DFT results

With r2SCAN molecular dynamics, we obtain for one impact of a neutral 25 eV C atom on bare Si(100), with buckled dimers (p(2×2)) (incident along the normal, aimed at a point 0.1 Å from the highest Si atom, on a line that passes 0.10 Å from Si at the top and 1.82 Å from Si 1.4 Å below the top, slab at 0 K, depths below the host's highest atom, negative above it) (remark: one trajectory, not a mean) a projectile depth position (t = 0.4 fs) of -3.51 Å, a projectile depth position (t = 3.6 fs) of -2.88 Å, a projectile depth position (t = 6.6 fs) of -2.25 Å, a projectile depth position (t = 9.6 fs) of -1.62 Å, a projectile depth position (t = 13.2 fs) of -1.03 Å and a projectile depth position (t = 15.1 fs) of -1.02 Å.
Calculations on one impact of a neutral 25 eV Ar atom on m-HfO2(-111) fluorinated to 18.3 F atoms/nm² (incident at 30° from the normal, on a line that passes 1.72 Å from F 1.0 Å above the top and 1.09 Å from Hf 0.5 Å below the top, slab at 0 K, depths below the host's highest atom, negative above it) with r2SCAN molecular dynamics (remark: one trajectory, not a mean) yield a projectile depth position (t = 1.2 fs) of -3.99 Å, a projectile depth position (t = 7.1 fs) of -3.42 Å, a projectile depth position (t = 13 fs) of -2.87 Å, a projectile depth position (t = 19 fs) of -2.32 Å, a projectile depth position (t = 25.1 fs) of -1.81 Å and a projectile depth position (t = 31.5 fs) of -1.36 Å.
With r2SCAN molecular dynamics, we obtain for one impact of a neutral 35 eV Ar atom on a-SiO2 with F (reconstructed) (normal incidence at 0 K, aimed 0.1 Å off the highest Si, the path missing an F 0.8 Å above the top by 0.89 Å and an Si 0.4 Å below the top by 0.10 Å, z measured downward from the host's highest atom, negative above it) (remark: one trajectory, not a mean; a learned potential made the glass) a projectile depth position (t = 34.9 fs) of -0.85 Å, a projectile depth position (t = 51.2 fs) of -0.93 Å, a projectile depth position (t = 65.7 fs) of -1.21 Å and a projectile depth position (t = 80.3 fs) of -1.50 Å.
Calculations on one impact of a neutral 25 eV F atom on free-standing single-layer hexagonal BN (polar angle 0°, impact parameter 0.71 Å relative to the outermost B and 0.73 Å relative to the outermost N, 0 K, depth referenced to the highest host atom (negative above)) with r2SCAN molecular dynamics (remark: one trajectory, not a mean) yield a projectile depth position (t = 0.6 fs) of -2.96 Å, a projectile depth position (t = 4.5 fs) of -2.33 Å, a projectile depth position (t = 8.4 fs) of -1.70 Å, a projectile depth position (t = 12.4 fs) of -1.08 Å, a projectile depth position (t = 15.1 fs) of -0.75 Å and a projectile depth position (t = 20.8 fs) of -0.43 Å.
Calculations on one impact of a neutral 50 eV Ar atom on WSe2 monolayer (0° incidence (along the surface normal), flight line 1.12 Å from Se at the top and 1.16 Å from W 1.7 Å beneath the top, slab temperature 0 K, depth = distance below the highest host atom, negative if above) with r2SCAN molecular dynamics (remark: one trajectory, not a mean) yield a projectile depth position (t = 23.7 fs) of -0.49 Å, a projectile depth position (t = 30.3 fs) of 0.01 Å, a projectile depth position (t = 90.8 fs) of 1.11 Å, a projectile depth position (t = 173.2 fs) of -1.06 Å, a projectile depth position (t = 243.8 fs) of -3.32 Å and a projectile depth position (t = 300.1 fs) of -5.79 Å.
Calculations on one impact of a neutral 50 eV Ar atom on rearranged form of amorphous Si3N4 with NH2 and NH (incident at 75° from the normal, on a line that passes 0.93 Å from H 0.8 Å below the top and 1.55 Å from N 1.4 Å below the top, slab at 0 K, depths below the host's highest atom, negative above it) with r2SCAN molecular dynamics (remark: one trajectory, not a mean; a learned potential made the glass) yield a projectile depth position (t = 0.8 fs) of -0.89 Å, a projectile depth position (t = 5 fs) of -0.72 Å, a projectile depth position (t = 9.2 fs) of -0.55 Å, a projectile depth position (t = 13.4 fs) of -0.39 Å, a projectile depth position (t = 17.8 fs) of -0.25 Å and a projectile depth position (t = 18.6 fs) of -0.23 Å.
Calculations on one impact of a neutral 5 eV F atom on MoS2 monolayer (θ = 0°, impact point 0.1 Å from the topmost Mo, trajectory 1.77 Å and 1.80 Å from two uppermost S atoms, T = 0 K, depth measured downward from the host's top atom, negative above it) with r2SCAN molecular dynamics (remark: one trajectory, not a mean) yield a projectile depth position (t = 106.8 fs) of -0.95 Å, a projectile depth position (t = 251.5 fs) of -1.77 Å, a projectile depth position (t = 390.4 fs) of -2.28 Å, a projectile depth position (t = 517.7 fs) of -1.71 Å and a projectile depth position (t = 661.4 fs) of -1.65 Å.
Calculations on one impact of a neutral 25 eV Kr atom on bare W(110) (incident along the normal, aimed at a point 0.1 Å from the highest W atom, on a line that passes 0.10 Å from W at the top and 1.48 Å from W 2.1 Å below the top, slab at 0 K, depths below the host's highest atom, negative above it) with r2SCAN molecular dynamics (remark: one trajectory, not a mean) yield a projectile depth position (t = 1.3 fs) of -4.40 Å, a projectile depth position (t = 9.8 fs) of -3.75 Å, a projectile depth position (t = 18.4 fs) of -3.10 Å, a projectile depth position (t = 27 fs) of -2.45 Å, a projectile depth position (t = 36.2 fs) of -1.82 Å and a projectile depth position (t = 42.6 fs) of -1.55 Å.
With r2SCAN molecular dynamics, we obtain for one impact of a neutral 15 eV Ar atom on bare Ge(100), with buckled dimers (p(2×2)) (incident along the normal, on a line that passes 1.00 Å from Ge 1.6 Å below the top and 1.57 Å from Ge 3.0 Å below the top, slab at 0 K, depths below the host's highest atom, negative above it) (remark: one trajectory, not a mean) a projectile depth position (t = 44 fs) of 0.51 Å, a projectile depth position (t = 56.1 fs) of 0.82 Å, a projectile depth position (t = 79.5 fs) of 0.99 Å, a projectile depth position (t = 135.7 fs) of 0.41 Å, a projectile depth position (t = 180.7 fs) of -0.99 Å and a projectile depth position (t = 210.6 fs) of -2.07 Å.
With r2SCAN molecular dynamics, we obtain for one impact of a neutral 25 eV Ar atom on Mo(110) surface with θ_O = 0.5 ML in threefold hollow sites and (2×1) order (incident along the normal, on a line that passes 0.97 Å from Mo 0.1 Å below the top and 1.70 Å from Mo at the top, slab at 0 K, depths below the host's highest atom, negative above it) (remark: one trajectory, not a mean) a projectile depth position (t = 38 fs) of -0.88 Å, a projectile depth position (t = 53.2 fs) of -1.25 Å, a projectile depth position (t = 65.1 fs) of -1.79 Å, a projectile depth position (t = 76.2 fs) of -2.36 Å, a projectile depth position (t = 97.8 fs) of -3.52 Å and a projectile depth position (t = 108.6 fs) of -4.11 Å.